| formula | space group | case | theory | remark | result |
|---|---|---|---|---|---|
| ordered In₀.₁₂₅Ga₀.₈₇₅As₀.₁₂₅P₀.₈₇₅ | Pmm2, #25 | small pair separation | MS-B86bl | doubtful: it includes the strain energy of another functional's geometry | pair association energy (negative favors association) -0.010 eV |
| strontium platinum oxide SrPtO₃ | R-3, #148 | (11-20) surface plane, film thickness 11.1 Å | GGA-PBEsol | - | surface energy per unit area 1.02 J/m2 |
| Hf3Ir3Co3AlIn2 | Imm2 | - | r²SCAN | - | magnetic moment per atom 0.25 μ_B/atom |
| YZnPO | C2/m | - | GGA-PBEsol | doubtful | conduction-band effective mass 0.73 mₑ |
| ordered Zr₀.₇₅Ti₀.₂₅Rh | P4/mmm, #123 | (110) surface plane, film thickness 11.0 Å | GGA-PBEsol | - | surface energy per unit area 1.78 J/m2 |
| ordered Hf₀.₂₅Zr₀.₇₅S₁.₇₅Se₀.₂₅ | P3m1, #156 | Se_S (q = 0) center (site 3 of 7), 36 atoms per supercell | r2SCAN+D3(BJ) | - | mean outward NN displacement Δr around the defect 0.043 Å; largest host-atom relaxation distance 0.049 Å |
| yttrium tungsten oxide YWO₄ | C2/c, #15 | (010) surface plane, film thickness 16.4 Å | HISS | doubtful: it includes the strain energy of another functional's geometry | surface energy per unit area 0.54 J/m2 |
| FeCo₄NiPd₂ intermetallic | Cm, #8 | - | PET-OMat-S (machine-learned potential) | - | polycrystalline shear modulus in the Voigt-Reuss-Hill approximation 79.71 GPa; VRH Young's modulus 206.1 GPa; ω_max(Γ) of the simulation cell 310.3 cm^-1; mixing enthalpy with respect to Pm FeCo₄Pd₃ and Pm FeCo₄Ni₃ 12.67 meV atom⁻¹; Hill-averaged Poisson ratio 0.293; isotropic aggregate VP 5.343 km/s |
| ruthenium germanide Ru₃Ge₇ | Im-3m, #229 | v_Ru (q = 0) center, 40-atom supercell, Ge-rich conditions | LDA | doubtful: it includes the strain energy of another functional's geometry | formation enthalpy 1.01 eV |
| Ga₃Sr₃Si₂SbO₁₄ | P321, #150 | Cd_Ga center, 11.1% Cd substitution | r²SCAN | - | total spin magnetic moment of the cell 1 μB; largest single-site spin moment (m_max) 0.218 μB |
| KHgTlTe | F-43m | (110) surface, 8.5 Å film | HSE06 | doubtful: the cells may differ in a second way, such as a distortion that only some of them made, so their differences needn't come from the stated change | electron affinity χ 2.84 eV |
| Cd₅MgS₅Se | P3m1, #156 | Sb_Se center, 1-in-4 replacement | GGA-PBEsol | doubtful: the moment doesn't fit the electron count, so bands are partly filled on this k-mesh | total spin magnetic moment of the cell 0.556 μB; largest single-site spin moment (m_max) 0.160 μB |
| VPd3 | P63/mmc | (0001) surface, 6.6 Å film | HISS | - | calculated band-gap energy 0.00 eV |
| ruthenium nickel silicide RuNi₃Si₄ | R3, #146 | Ni_Si (q = 0) center (next to 5 Ni, 2 Ru and 6 Si), 32-site supercell, all Δμ = 0 relative to the elemental phases | HSE06 | doubtful: it includes the strain energy of another functional's geometry | formation enthalpy -0.03 eV |
| calcium copper silicide Ca₂Cu₂Si | C2/c, #15 | - | LDA | doubtful: it includes the strain energy of another functional's geometry | formation energy per atom -0.31 eV/atom |
| RhIn2 | Fm-3m | (111) surface, 10.9 Å film | GGA-PBEsol | - | density of electronic states g(E) within roughly 0.2 eV on either side of the Fermi level 0.568 states/eV per atom |